Formula  Case  Functional  Remark  Reactive adsorption energy E_ads vs. gas-phase adsorbate (more negative = stronger binding) [eV]
ZrCl4 adsorbed on hydroxylated bixbyite In2O3(111), with 3.4 bridging OH per nm²  coverage 0.56 per nm², reacted: split into ZrCl3 (on In and O) and Cl (on In), 1 Zr-Cl bond opened  HSE06-D3//r2SCAN+rVV10  not checked against measurements; other products may be lower  -3.73
SiH4 adsorbed on bare β-Ga2O3(010)  coverage 0.73 per nm², reacted: split into SiH3 (on O) and H (on Ga), 1 Si-H bond opened  rev-vdW-DF2//r2SCAN+rVV10  not checked against measurements; the surface is metastable, as it has a lower form; other products may be lower  -2.13